Computed values

formula	space group	method	result
Sr2Pt10H	Cmm2	r2SCAN	shear modulus μ 68 GPa; Young's modulus (Y) 179 GPa
BiMg<sub>2</sub>O<sub>4</sub>(311) slab	Fd-3m, cubic	r2SCAN	surface energy σ 0.90 J/m^2
KInTe<sub>2</sub>	I4/mcm, tetragonal	r2SCANh	calculated band-gap energy 1.88 eV
Al<sub>2</sub>Te<sub>2</sub>Se	Imm2, orthorhombic	the study of doping limits (r2SCAN+rVV10, against HSE06's band edges)	p-type Fermi-level pinning energy above the valence-band maximum 0.21 eV
SnNbO<sub>4</sub>	Cm, monoclinic	HSE06	calculated smallest direct gap 2.39 eV; calculated band gap including spin-orbit coupling 1.96 eV; ρ<sub>calc</sub> 5.81 g cm⁻³; decomposition energy (negative if stable) 98 meV per atom
ScInS3	I41/amd	DD-r2SCANH with spin-orbit coupling	lowest direct band-to-band transition energy minus band gap in DD-r2SCANH 0.00 eV
Au<sub>2</sub>RhIn	P4/mmm, tetragonal	r2SCAN	bulk modulus 161 GPa
Na<sub>2</sub>Zn<sub>2</sub>S<sub>3</sub>	P2<sub>1</sub>/c, monoclinic	r2SCAN+rVV10	ρ<sub>calc</sub> 3.09 g cm⁻³; decomposition energy (negative if stable) 61 meV per atom; cohesive energy (E<sub>coh</sub>) 3.19 eV/atom
WFe<sub>2</sub>(10-10) slab	P6<sub>3</sub>/mmc, hexagonal	r2SCAN	workfunction 4.51 eV
TaNi<sub>3</sub>	P2<sub>1</sub>/m, monoclinic	r2SCAN	ρ<sub>calc</sub> 12.36 g cm⁻³; decomposition energy (negative if stable) -71 meV per atom; cohesive energy (E<sub>coh</sub>) 5.82 eV/atom; electronic density of states at the Fermi level N(E<sub>F</sub>) 0.43 per eV per atom
Li<sub>12</sub>Fe<sub>4</sub>(HPO<sub>4</sub>)<sub>3</sub>(NO<sub>3</sub>)(PO<sub>4</sub>)<sub>4</sub>(OH)	P1, triclinic	r2SCAN+U	calculated band-gap energy 1.51 eV
InNb3O9	P21/c	r2SCAN	ΔH<sub>f</sub> -2.62 eV/atom